amorphous Si3N4 with 4.3 NH2 and 4.3 NH per 100 Å² of surface, reaction NH2* + CF3C2H4SH → C3H4F3S* + NH3, 1.16 nm² cell | HSE06-D3(BJ)//r2SCAN+rVV10 (remark: not checked against measurements; its edge-sharing tetrahedra may be unusually reactive; one patch of a glass that a learned potential made; the slab has a lower form) | ΔEr for forming the adsorbed products from the non-interacting reactants -1.00 eV | net reaction energy with reactants and products at infinite separation -0.45 eV | desorption energy E_des of the gas-phase product 0.55 eV
CH2CHCHCH(ads) → CHCHCHCH(ads) + H(ads) on TiN(100) with mixed N/Ti termination | optB88-vdW//rev-vdW-DF2 (remark: not checked against measurements) | reaction energy at infinite separation of the adsorbed species 0.97 eV
reaction Al(N(CH3)2)2I* → Al(N(CH3)2)I* + N(CH3)2* on Al-terminated θ-CuAl2(001) | r2SCAN+rVV10//rev-vdW-DF2 (remark: this method puts whole depositions too far uphill) | reaction energy at infinite separation of the adsorbed species 0.20 eV
a-Al2SiO5, reaction Al-O + H2O → Al-OH + H-O of one molecule with one Al-O bond, at one 1.81 Å bond picked as typical, with the attacked Al bonded to 4 O, and the leaving O to 3 Al at angles of 110° and 115° to the bond | rev-vdW-DF2 on r2SCAN+rVV10 geometries (remark: the same calculation in r2SCAN+rVV10 missed its lab check on reaction energies; a learned potential made the glass; other bonds change too; the search is unsure in glasses with a metal; the attacked bond doesn't fully break) | energy of the product minus that of the free molecule plus the empty glass 0.10 eV
hexagonal-phase La2O3(0001) hydroxylated to 10.0 OH groups/nm², reaction BuSH → SBu* + H* (by S-H scission; BuSH = butanethiol), 1.20 nm² cell | optB88-vdW//r2SCAN+rVV10 (remark: not checked against measurements; the slab has a lower form; the surface has many forms, and lower ones may exist) | ΔEr for forming the adsorbed products from the non-interacting reactants -1.22 eV
H-terminated Si0.5Ge0.5(100)-(2×1) (one H per dimer atom), reaction PCl3 → PCl2* + Cl* (opening one of the surface's Si-Ge bonds), 1.22 nm² cell | rev-vdW-DF2//r2SCAN+rVV10 (remark: not checked against measurements; one random arrangement of the alloy) | reaction energy to the adsorbed products relative to the separated reactants (annealed surface) -0.87 eV
CH3C(CH)OH* dissociation to CH3C(CH)O* + H* at the (211) surface of iridium | RPBE//rev-vdW-DF2 (remark: not checked against measurements) | reaction energy at infinite separation of the adsorbed species -0.56 eV
the reaction Ni(CH3CH(CH3)NC(CH3)NC(CH3)CH3)* → Ni* + CH3CH(CH3)NC(CH3)NC(CH3)CH3* on Al/Ni-terminated NiAl(110) | RPBE//rev-vdW-DF2 (remark: this method puts whole depositions too far uphill) | reaction energy at infinite separation of the adsorbed species 0.27 eV
bare W(110), reaction FC6H4NH2 → C6H5FN* + H* (by N-H scission), 1.13 nm² cell | r2SCAN+rVV10 (remark: not checked against measurements) | ΔEr for forming the adsorbed products from the non-interacting reactants -3.78 eV
bare Mo(110) facet, reaction RuO4 → RuO3* + O* (dissociative adsorption), 1.12 nm² cell | r2SCAN+rVV10 (remark: not checked against measurements; other bonds change too) | reaction energy relative to the separated reactants -10.21 eV
bare amorphous Al2O3, reaction [C4H12NSi]* + MoCl5 → Cl* + [C4H12NSi]MoCl4* at a full inhibitor layer of (dimethylamino)trimethylsilane (bound by SiMe3(NMe2) → SiC4H12N* + CH3*; 0.9 per nm²), 1.11 nm² cell | HSE06-D3(BJ)//r2SCAN+rVV10 (remark: not checked against measurements; in the adsorbed product the ligand only bridges to the surface; one patch of a glass that a learned potential made) | ΔEr for forming the adsorbed products from the non-interacting reactants -0.30 eV
*CH2CC + *O → *CHCC + *OH on Rh(211) | optB88-vdW//rev-vdW-DF2 (remark: not checked against measurements) | reaction energy at infinite separation of the adsorbed species 0.22 eV
OH-terminated amorphous HfO2 (6.7 OH nm⁻²), reaction O-H* + SiMe2(NMe2)2 → O-SiMe2(NMe2)* + HNMe2 (SiMe2(NMe2)2 = bis(dimethylamino)dimethylsilane), 1.19 nm² cell | optB88-vdW//r2SCAN+rVV10 (remark: not checked against measurements; one patch of a glass that a learned potential made; other bonds change too) | net reaction energy with reactants and products at infinite separation -0.86 eV | desorption energy E_des of the gas-phase product 0.63 eV
reaction Ru(cyclo[C(CH2)CHCHCHCH])(MeCp)* → Ru(MeCp)* + cyclo[C(CH2)CHCHCHCH]* on Ru(0001) | rev-vdW-DF2 (remark: this method puts whole depositions too far uphill) | reaction energy at infinite separation of the adsorbed species -0.88 eV
m-ZrO2(-111) hydroxylated with 4.5 bridging OH nm⁻², reaction O-H* + Ru(dmpd)2 → O-Ru(dmpd)* + Hdmpd (Ru(dmpd)2 = bis(2,4-dimethylpentadienyl)ruthenium), 1.33 nm² cell | optB88-vdW//r2SCAN+rVV10 (remark: not checked against measurements) | ΔEr for forming the adsorbed products from the non-interacting reactants -0.68 eV | net reaction energy with reactants and products at infinite separation 0.71 eV | overall reaction energy, separated reactants to separated products (annealed surface) -0.06 eV | desorption energy E_des of the gas-phase product 1.39 eV
OH-terminated amorphous SiO2 (4.1 OH nm⁻²), reaction O-H* + HfCl4 → O-HfCl3* + HCl at a full inhibitor layer of trimethoxy(propyl)silane (bound by Si(nPr)(OMe)3 + H* → SiC5H13O2* + CH4O; 2.8 per nm²), 1.45 nm² cell | r2SCAN+rVV10 (remark: not checked against measurements; one patch of a glass that a learned potential made; the slab has a lower form) | ΔEr for forming the adsorbed products from the non-interacting reactants -0.14 eV